Computed values

Compound; Space group; Theory; Result
monoclinic Pr4Sc5Rh7O24; P2_1, monoclinic; r2SCAN meta-GGA; volume 11 Å^3/atom
SnGe2Te3; P3m1; rev-vdW-DF2, at 0 K, by one route; P_s 50.2 μC/cm2